First-principles data

With r2SCAN meta-GGA, we obtain for α-Si3N4 (+4.5% biaxial strain parallel to (11-20), zero out-of-plane strain) an energy relative to the unstrained structure of 71.67 meV atom⁻¹ and an average in-plane stress (tensile positive) of 22.43 GPa.
Calculations on B20 RuGe ([001] axis strained uniaxially by -3%) with r2SCAN meta-GGA yield an energy relative to the unstrained structure of 6.874 meV atom⁻¹ and a tension-positive uniaxial stress of -5.351 GPa.